## bare cubic TaN(100), distorted, in the lower form that is left once adsorbed CO is removed
r2SCAN+rVV10 results
remark: the thin slab distorts; the surface is metastable, as it has a lower form
vacuum work function: 4.12 eV

## zirconium trialuminide(001) (I4/mmm), outer planes as cut: Zr/Al/Al2/Al at depths of 0.0/0.1/2.3/4.4 Å, axes: 4.0 × 4.0 × 17.3 Å
rev-vdW-DF2 results
remark: not checked against measurements
vacuum work function: 4.22 eV
measured: ZrAl3 (phase not stated): work function 3.31 eV (1400 K, approximate)

## NiSi (Pnma), (100) surface, MnP-type structure, axes b < a < c, 15.3 Å slab, relaxed in the 1×1 cell, cut between atomic planes 0.87 Å apart, with Ni outermost on one side and Si on the other
DFT (r2SCAN) results
remark: r2SCAN probably overstates the clean faces' magnetism
vacuum work function (on the side cut with Ni outermost): 4.81 eV
vacuum work function (on the side cut with Si outermost): 5.12 eV

## platinum silicide(100) (Pnma), outer planes as cut: Si/Pt2/Si/Si at depths of 0.0/1.0/2.0/2.8 Å, axes: 5.7 × 3.6 × 6.0 Å
RPBE//rev-vdW-DF2 results
remark: not checked against measurements
vacuum work function: 4.87 eV
measured: PtSi (Pnma): work function 5.4 eV (approximate mid-value of reported values)

## niobium disilicide(10-10) (P6₄22), outer planes as cut: Nb/Si2/Si/Nb2 at depths of 0.0/0.7/1.3/2.1 Å
RPBE//rev-vdW-DF2 results
remark: not checked against measurements
vacuum work function: 3.48 eV
measured: NbSi2 (P6222): work function 4.2 eV

## diplatinum silicide(211) (I4/mmm), outer planes as cut: Pt/Si/Pt/Pt at depths of 0.0/0.4/0.8/1.7 Å, axes: 4.0 × 4.0 × 6.0 Å
optB88-vdW//rev-vdW-DF2 results
remark: not checked against measurements
vacuum work function: 5.13 eV
measured: Pt2Si (I4/mmm): work function 5.6 eV (approximate mid-value of reported values)

## Al (Fm-3m), cleavage through a sheet of Zr on Al sites in the (111) plane, 3.63 Zr per nm² or 1 per 4 primitive cells of the plane, neutral cell, cut between atomic planes 2.30 Å apart, with Zr on the relaxed surface after cleaving
DFT (r2SCAN) results
vacuum work function (of the face with Zr): 4.15 eV

## rhodium silicide(102) (Pnma), outer planes as cut: Si/Rh/Si/Rh at depths of 0.0/0.1/0.4/0.9 Å, axes: 5.6 × 3.1 × 6.4 Å
optB88-vdW//rev-vdW-DF2 results
remark: not checked against measurements
vacuum work function: 5.02 eV

## Mo(110) with a top layer of composition Mo0.75Au0.25
DFT-PBEsol results
remark: the added element's arrangement is assumed
vacuum work function: 4.83 eV

## Cu(111) with a top layer of composition Cu0.75Pb0.25
RPBE results
remark: the added element's arrangement is assumed
vacuum work function: 3.82 eV

## bare tetragonal W2N(001), of the β-Mo2N type
RPBE results
remark: the surface is metastable, as it has a lower form
vacuum work function: 3.70 eV

## WSi2 (I4/mmm), (112) surface, outer planes as cut: Si/W/Si/Si at depths of 0.0/0.7/1.3/2.0 Å, axes: 3.2 × 3.2 × 7.9 Å
optB88-vdW//rev-vdW-DF2 results
remark: not checked against measurements
vacuum work function: 4.91 eV
measured: WSi2 (I4/mmm): work function 4.7 eV (approximate mid-value of reported values)

## nickel monoaluminide (Pm-3m), (5 -1 1)-oriented surface, unreconstructed, vicinal to Al-ended (100), lowest-energy edge termination in PBEsol at midway chemical potentials, whose least coordinated atom is Al with 7 neighbours, with 1 fewer Al atom per period than the crystal and its terraces would have
LDA on rescaled PBEsol geometries results
remark: not checked against measurements
vacuum work function: 4.32 eV

## pseudomorphic Au monolayer on W(110)
RPBE results
remark: the added element's arrangement is assumed
vacuum work function: 4.74 eV

## Rh(111) with a top layer of composition Rh0.75Bi0.25
r2SCAN+rVV10 results
remark: the slab's magnetism may be an artefact; the added element's arrangement is assumed
vacuum work function: 4.33 eV

## Pd2Si (P-62m), (0001) surface, outer planes as cut: Pd3Si2/Pd3Si/Pd3Si2/Pd3Si at depths of 0.0/1.7/3.5/5.2 Å
RPBE//rev-vdW-DF2 results
remark: not checked against measurements
vacuum work function: 4.27 eV
measured: Pd2Si (P-62m): work function 5.1 eV